First-principles data

4H-SiC in P63mc, C on Si's site next to O on C's site, 4H polytype, charge 0, Cs symmetry, atom: the defect's C, with 3 C as neighbours by RPBE at r2SCAN's lattice => Einstein frequency along the stiffest axis (all other atoms fixed) 784 cm⁻¹
non-crystalline In–Ga–Zn oxide with [In]:[Ga]:[Zn] = 1:3:2, O atom (bonded to 2 In and 2 Zn at 1.99 to 2.24 Å), melt-quench model no. 5, without defects by r2SCAN (remark: such values missed their lab check; a learned potential made the glass) => C_Q (e²qQ/h) of ¹⁷O 1.96 MHz, quadrupolar asymmetry parameter η$_{Q}$ 0.60
a-Ta$_{2}$O$_{5}$ with a surface OH coverage of 4.7 per nm², reaction O-H* + MoOF4 → O-MoOF3* + HF, 1.27 nm² supercell by HSE06-D3(BJ)//r2SCAN+rVV10 (remark: r2SCAN+rVV10 missed its lab check on barriers; a lower path may exist; a proton moves first, over the path's highest saddle; includes a surface proton's move; one patch of a glass that a learned potential made; the slab has a lower form) => ΔE‡ (from the adsorbed state) 0.46 eV
bare TiN(100) surface, bis(ethylcyclopentadienyl)ruthenium adsorbed on a full inhibitor layer of 1,3-dimethylimidazol-2-ylidene (bound by IMe → C5H7N2* + ½ H2; 3.4 per nm²), 1.78 nm² supercell by optB88-vdW//r2SCAN+rVV10 (remark: not checked against measurements; its electronic state is in doubt) => molecular adsorption energy (negative if bound) -0.98 eV
amorphous SiO2 between Mo(110) electrodes with 1.8 more O per nm², model's 5 O atoms bonded to two Mo and one Si in the amorphous SiO2 in a stack by PBEsol on r2SCAN geometries (remark: atoms' shifts narrowly missed their lab check; one small model of the interface; the stack has a lower, rebuilt form; the shift's zero is unsure by a few tenths of an eV) => mean O 1s binding energy shift in the initial-state approximation, relative to the average binding energy in amorphous SiO$_{2}$ at 3–5.5 Å from the metal 0.31 eV, minimum O 1s initial-state CLS with respect to the average line position 3–5.5 Å from the metal in a-SiO$_{2}$ 0.08 eV, maximum initial-state contribution to the O 1s binding-energy shift, measured from the mean line 3 to 5.5 Å into the amorphous SiO$_{2}$ from the metal 0.40 eV
EI fragmentation InCl$_{2}$(OH$_{2}$) + e⁻ → [H$_{2}$O]⁺ + InCl$_{2}$ + 2e⁻ (gas phase) by CCSD(T)//ωB97X-D3(BJ) (remark: not checked against measurements) => 0 K thermochemical limit for the reaction 13.15 eV
amorphous Si3N4 with 4.3 NH2 and 4.3 NH per nm², reaction C5H7O2* + H2 → Hacac + H* at a full inhibitor layer of acetylacetone (enol) (bound by Hacac + NH2* → C5H7O2* + NH3; 3.4 per nm²), 1.16 nm² cell by r2SCAN+rVV10 (remark: one patch of a glass that a learned potential made; the slab has a lower form) => d$_{TS}$(H–O) of the bond formed in the reaction 1.26 Å, d$_{TS}$(H–Si) of the bond formed in the reaction 1.75 Å, H-H distance at the transition state, for a bond that the reaction breaks 0.97 Å, d$_{TS}$(O–Si) of the bond cleaved in the reaction 1.77 Å, lower bound on ν$_{imag}$ of the transition state 815 cm⁻¹, zero-point correction to the TS energy referenced to the separated reactants 0.11 eV
MgO with a hydroxylated (111) face carrying bridging OH at an areal density of 13.1 nm⁻², Mg atom (in C5H5Mg; bonded to 5 C, and to 3 O of the surface) of the adsorbed product of the step O-H* + MgCp2 → O-Mg(C5H5)* + CpH, adsorbate coverage of 1.09 per nm² by HSE06 ΔSCF on r2SCAN+rVV10 geometries (remark: its lab check passed, but had no case like this; its calibration, in a metal, may not carry over; the product may have lower forms) => E$_{B}$(Mg 2p3/2) (adsorbate-free surface E$_{vac}$ = 0, calibrated to one experimental line) 52.76 eV
CH$_{3}$CHCH$_{2}$–MoSi$_{2}$(110) adsorption system (tetragonal substrate, molybdenum/silicon surface termination) by detailed balance with unit sticking on optB88-vdW//rev-vdW-DF2 (remark: the same calculation in rev-vdW-DF2 missed its lab check on binding energies) => log10 of the desorption rate constant in s⁻¹ at 200 °C 6.2, log10 of the desorption rate constant in s⁻¹ at 300 °C 8.3, log10 of the desorption rate constant in s⁻¹ at 400 °C 9.8
low-density a-InGaZnO$_{4}$ (ρ = 4.75 g/cm³), O atom (bonded to 1 Ga and 2 Zn at 1.80 to 2.11 Å), melt-quench model no. 8, without defects by r2SCAN (remark: such values missed their lab check; a learned potential made the glass) => C_Q (e²qQ/h) of ¹⁷O 4.59 MHz, quadrupolar asymmetry parameter η$_{Q}$ 0.79
gas-phase protolysis Ru(CH3)Cp(CO)2 + CH3OH → Ru(CH3O)Cp(CO)2 + CH4 by PW6B95-D3(BJ)//ωB97X-D3(BJ) (remark: the same calculation in ωB97M-V missed its lab check on transition metals' reaction enthalpies) => H(products) − H(reactants) at 298 K 1.3 kJ mol⁻¹
bare Ru(0001), tetrakis(dimethylamido)molybdenum adsorbed, 1.01 nm² cell by RPBE//r2SCAN+rVV10 (remark: not checked against measurements; crowded by its periodic images) => molecular adsorption energy (negative if bound) 0.03 eV
isolated Si⁰–Cl⁰ atom pair, interaction energy as a fraction of the bare internuclear repulsion, lowest state identified by scalar-relativistic r2SCAN (remark: not checked against measurements) => screening function φ(1.5 Å) 0.00112, screening function φ(1.6 Å) -0.000273, screening function φ(1.8 Å) -0.00190
GaAl7N8 in Cm, interstitial Co, an ordered alloy by DD-RSH-CAM (remark: a lower state may be missing; a further charge may be stable; this method missed its lab check) => upper limit of the stable charge-state range 2 e
amorphous oxide of In and Zn in the atomic ratio 1:3, O atom (bonded to 2 In and 2 Zn; 2.57 Å from the defect) at interstitial H (charge -1; as H on metal; nearest metals In at 2.0 Å, In at 2.1 Å, Zn at 2.4 Å, Zn at 2.6 Å and Zn at 2.7 Å) by LAK on r2SCAN geometries (remark: such values missed their lab check; a learned potential made the glass; usually not the lowest form at this charge) => C_Q (e²qQ/h) of ¹⁷O 3.39 MHz
wurtzite AlN with B on 8.33% of the cation sites, (0001) film at -3% biaxial strain, one quasi-random Al44B4N48 cell by PBEsol (remark: the same calculation in r2SCAN+rVV10 missed its lab check) => thickness-extensional coupling factor squared, k_t² 1.9 %
rutile tin(IV) oxide in P4$_{2}$/mnm, carbon substitutional on oxygen ($\mathrm{C_{O}}$), orientationally averaged, 1×10²⁰ cm⁻³ defects in the +4 charge state, C displaced on relaxation into an interstitial–vacancy-like pair, without phonon–carrier scattering by HSE06 (partly with r2SCAN force constants) + T-matrix and Boltzmann transport (remark: the same calculation in r2SCAN missed its lab check on dopants that give free carriers; rough, as a distortion around the defect is nearly unstable) => phonon thermal conductivity at room temperature with the defect's mass mismatch but unchanged force constants 47.6 W/(m·K)
atomic F adsorbed on α-quartz SiO2(0001) with 9.7 geminal silanols per nm², coverage 0.70 per nm² by ωB97M-V//r2SCAN+rVV10 (remark: the same calculation in r2SCAN+rVV10 missed its lab check; a bond of the surface opens) => adsorption energy E$_{ads}$ (negative = exothermic) -0.74 eV, adsorption energy relative to ½ F$_{2}$ 0.08 eV
originally bare rutile-type TiO$_{2}$(110) slab with 2.6 O nm⁻² removed and 2 Br added in place of each, reaction O(surface) + 2 HBr(g) → 2 Br(surface) + H2O(g), 1.15 nm² surface cell by RPBE//r2SCAN+rVV10 (remark: not checked against measurements; a rebuilt layer, which a real surface needn't reach; sensitive to the slab's thickness) => average reaction energy from zero to this coverage -0.12 eV, interval-averaged reaction energy (coverage from 1.7/nm² to the current coverage) 0.41 eV
bare Si(100), with buckled dimers (p(2×2)), reaction ZrCl4 → ZrCl3* + Cl* (dissociative adsorption), 1.18 nm² supercell by r2SCAN+rVV10 (remark: the saddle covers only a later part of the step) => ZPE correction to the activation energy relative to the adsorbed state -0.01 eV, ZPE contribution to the barrier height measured from the separated reactants 0.03 eV
reaction Co(CO)* → Co* + CO* on Si-terminated CoSi2(111) precovered with 8.1 O per nm², surface cell area 1.12 nm² by RPBE//rev-vdW-DF2 (remark: this method puts whole depositions too far uphill; the surface itself rearranges; the layer rearranges into a lower form than its reference; an adsorbed state may be short-lived; the layer has a lower arrangement that the search missed; the search may have missed a lower arrangement of the layer; may include a further rebuilding of the surface) => Δ$_{r}$E for separately adsorbed species -0.32 eV
gas-phase dissociative ionization e⁻ + ZnPh → Zn⁺ + Ph + 2 e⁻ by CCSD(T)//ωB97X-D3(BJ) (remark: not checked against measurements) => 0 K thermochemical limit for the reaction 10.58 eV
the reaction EtCpH* → (EtCp)* + H* on Ni/Si-terminated NiSi(111), EtCpH: 1-ethylcyclopentadiene by harmonic transition-state theory on rev-vdW-DF2 (remark: this method missed its lab check on barriers) => lg(k$_{fwd}$/s⁻¹) at 200 °C 7.8, lg(k$_{fwd}$/s⁻¹) at 300 °C 8.7, lg(k$_{fwd}$/s⁻¹) at 400 °C 9.4, log₁₀(k_−1/s⁻¹), reverse step, per site with θ = 1 for each reacting adsorbate, T = 300 °C 3.4, reactive sticking coefficient at 300 °C (log10) 0.0
wurtzite Zn0.67Mg0.33O with Y on 8.33% of the cation sites and compensating vacancies on 4.17% of the cation sites, stress-free, one quasi-random Zn26Mg16Y4O48 cell by r2SCAN+rVV10 => cell volume normalized per cation site 23.85 Å3, ratio of lattice constants c/a 1.582, average internal cell parameter u, in units of c 0.3840